Computed values

CuPd3O4 (space group Pmna, No. 53) (temperature: 300) was studied in r²SCAN+U (remark: without scattering by spins), where its lattice thermal conductivity in its best direction at 300 K by the Boltzmann equation in r2SCAN+U equals 58.87 W/(m K), its mean lattice thermal conductivity with one isotope of each element at 300 K by the Boltzmann equation in r2SCAN+U equals 61.10 W/(m K), its lattice thermal conductivity along a at 300 K by the Boltzmann equation in r2SCAN+U equals 58.67 W/(m K), its lattice thermal conductivity along b at 300 K by the Boltzmann equation in r2SCAN+U equals 50.78 W/(m K) and its lattice thermal conductivity along c at 300 K by the Boltzmann equation in r2SCAN+U equals 58.87 W/(m K).
V2Si4O11 (space group P1, No. 1) (temperature: 300) was studied in r²SCAN+U (remark: without scattering by spins), where its lattice thermal conductivity in its best direction at 300 K by the Boltzmann equation in r2SCAN+U equals 12.62 W/(m K), its mean lattice thermal conductivity with one isotope of each element at 300 K by the Boltzmann equation in r2SCAN+U equals 9.45 W/(m K), its lattice thermal conductivity along a at 300 K by the Boltzmann equation in r2SCAN+U equals 12.61 W/(m K), its lattice thermal conductivity along b at 300 K by the Boltzmann equation in r2SCAN+U equals 11.12 W/(m K) and its lattice thermal conductivity along c at 300 K by the Boltzmann equation in r2SCAN+U equals 5.44 W/(m K).
Within r²SCAN+U, Cu3Ta7O19 (space group P-1, No. 2) (temperature: 300) is found to have a lattice thermal conductivity in its best direction at 300 K by the Boltzmann equation in r2SCAN+U of 2.82 W/(m K), a mean lattice thermal conductivity with one isotope of each element at 300 K by the Boltzmann equation in r2SCAN+U of 2.51 W/(m K), a share of the heat-carrying phonons' scattering that is by four-phonon collisions at 300 K by the Boltzmann equation in r2SCAN+U of 10.0 %, a free path beyond which half of the heat is carried at 300 K by the Boltzmann equation in r2SCAN+U of 3.7 nm, a lattice thermal conductivity along a at 300 K by the Boltzmann equation in r2SCAN+U of 2.18 W/(m K) and a lattice thermal conductivity along b at 300 K by the Boltzmann equation in r2SCAN+U of 2.49 W/(m K).
Co3Mn7O11 (space group P21, No. 4) (temperature: 300) was studied in r²SCAN+U (remark: without scattering by spins), where its lattice thermal conductivity in its best direction at 300 K by the Boltzmann equation in r2SCAN+U equals 2.89 W/(m K), its mean lattice thermal conductivity with one isotope of each element at 300 K by the Boltzmann equation in r2SCAN+U equals 2.22 W/(m K), its lattice thermal conductivity along a at 300 K by the Boltzmann equation in r2SCAN+U equals 2.09 W/(m K), its lattice thermal conductivity along b at 300 K by the Boltzmann equation in r2SCAN+U equals 2.89 W/(m K) and its lattice thermal conductivity along c at 300 K by the Boltzmann equation in r2SCAN+U equals 1.67 W/(m K).
Mg3VO4 (space group Pm-3m, No. 221) (temperature: 300) was studied in r²SCAN+U (remark: without scattering by spins), where its lattice thermal conductivity in its best direction at 300 K by the Boltzmann equation in r2SCAN+U equals 44.74 W/(m K), its mean lattice thermal conductivity with one isotope of each element at 300 K by the Boltzmann equation in r2SCAN+U equals 47.04 W/(m K), its lattice thermal conductivity along a at 300 K by the Boltzmann equation in r2SCAN+U equals 44.74 W/(m K), its lattice thermal conductivity along b at 300 K by the Boltzmann equation in r2SCAN+U equals 44.74 W/(m K) and its lattice thermal conductivity along c at 300 K by the Boltzmann equation in r2SCAN+U equals 44.74 W/(m K).
Within r²SCAN+U, NbVO5 (space group P4/n) (temperature: 300) is found to have a lattice thermal conductivity in its best direction at 300 K by the Boltzmann equation in r2SCAN+U of 5.47 W/(m K), a mean lattice thermal conductivity with one isotope of each element at 300 K by the Boltzmann equation in r2SCAN+U of 4.68 W/(m K), a share of the heat-carrying phonons' scattering that is by four-phonon collisions at 300 K by the Boltzmann equation in r2SCAN+U of 12.2 %, a free path beyond which half of the heat is carried at 300 K by the Boltzmann equation in r2SCAN+U of 15.6 nm, a lattice thermal conductivity along a at 300 K by the Boltzmann equation in r2SCAN+U of 5.47 W/(m K) and a lattice thermal conductivity along b at 300 K by the Boltzmann equation in r2SCAN+U of 5.47 W/(m K).
Within r²SCAN+U, Tm9Cr3Sb4O28 (space group P2) (temperature: 300) (remark: without scattering by spins) is found to have a lattice thermal conductivity in its best direction at 300 K by the Boltzmann equation in r2SCAN+U of 1.93 W/(m K), a mean lattice thermal conductivity with one isotope of each element at 300 K by the Boltzmann equation in r2SCAN+U of 1.58 W/(m K), a lattice thermal conductivity along a at 300 K by the Boltzmann equation in r2SCAN+U of 1.57 W/(m K), a lattice thermal conductivity along b at 300 K by the Boltzmann equation in r2SCAN+U of 1.27 W/(m K) and a lattice thermal conductivity along c at 300 K by the Boltzmann equation in r2SCAN+U of 1.90 W/(m K).
Within r²SCAN+U, CuPtO2 (space group Pmna, No. 53) (temperature: 300) (remark: without scattering by spins) is found to have a lattice thermal conductivity in its best direction at 300 K by the Boltzmann equation in r2SCAN+U of 57.35 W/(m K), a mean lattice thermal conductivity with one isotope of each element at 300 K by the Boltzmann equation in r2SCAN+U of 52.68 W/(m K), a lattice thermal conductivity along a at 300 K by the Boltzmann equation in r2SCAN+U of 57.35 W/(m K), a lattice thermal conductivity along b at 300 K by the Boltzmann equation in r2SCAN+U of 41.67 W/(m K) and a lattice thermal conductivity along c at 300 K by the Boltzmann equation in r2SCAN+U of 55.36 W/(m K).
Within r²SCAN+U, Ra2CaWO6 (space group Fm-3m, No. 225) (temperature: 300) is found to have a lattice thermal conductivity in its best direction at 300 K by the Boltzmann equation in r2SCAN+U of 3.78 W/(m K), a mean lattice thermal conductivity with one isotope of each element at 300 K by the Boltzmann equation in r2SCAN+U of 3.81 W/(m K), a share of the heat-carrying phonons' scattering that is by four-phonon collisions at 300 K by the Boltzmann equation in r2SCAN+U of 12.6 %, a free path beyond which half of the heat is carried at 300 K by the Boltzmann equation in r2SCAN+U of 36.5 nm, a lattice thermal conductivity along a at 300 K by the Boltzmann equation in r2SCAN+U of 3.78 W/(m K) and a lattice thermal conductivity along b at 300 K by the Boltzmann equation in r2SCAN+U of 3.78 W/(m K).
MoF4 (space group Fdd2) (temperature: 300) was studied in r²SCAN+U (remark: without scattering by spins), where its lattice thermal conductivity in its best direction at 300 K by the Boltzmann equation in r2SCAN+U equals 2.97 W/(m K), its mean lattice thermal conductivity with one isotope of each element at 300 K by the Boltzmann equation in r2SCAN+U equals 2.28 W/(m K), its lattice thermal conductivity along a at 300 K by the Boltzmann equation in r2SCAN+U equals 2.37 W/(m K), its lattice thermal conductivity along b at 300 K by the Boltzmann equation in r2SCAN+U equals 2.97 W/(m K) and its lattice thermal conductivity along c at 300 K by the Boltzmann equation in r2SCAN+U equals 1.47 W/(m K).
Li6Mg7Ni12Ta2O27 (space group P-3m1, No. 164) (temperature: 300) was studied in r²SCAN+U (remark: without scattering by spins), where its lattice thermal conductivity in its best direction at 300 K by the Boltzmann equation in r2SCAN+U equals 8.41 W/(m K), its mean lattice thermal conductivity with one isotope of each element at 300 K by the Boltzmann equation in r2SCAN+U equals 7.12 W/(m K), its lattice thermal conductivity along a at 300 K by the Boltzmann equation in r2SCAN+U equals 6.29 W/(m K), its lattice thermal conductivity along b at 300 K by the Boltzmann equation in r2SCAN+U equals 6.29 W/(m K) and its lattice thermal conductivity along c at 300 K by the Boltzmann equation in r2SCAN+U equals 8.41 W/(m K).
Mg2Ni3O6 (space group C2) (temperature: 300) was studied in r²SCAN+U (remark: without scattering by spins), where its lattice thermal conductivity in its best direction at 300 K by the Boltzmann equation in r2SCAN+U equals 4.68 W/(m K), its mean lattice thermal conductivity with one isotope of each element at 300 K by the Boltzmann equation in r2SCAN+U equals 4.24 W/(m K), its lattice thermal conductivity along a at 300 K by the Boltzmann equation in r2SCAN+U equals 4.57 W/(m K), its lattice thermal conductivity along b at 300 K by the Boltzmann equation in r2SCAN+U equals 4.68 W/(m K) and its lattice thermal conductivity along c at 300 K by the Boltzmann equation in r2SCAN+U equals 3.41 W/(m K).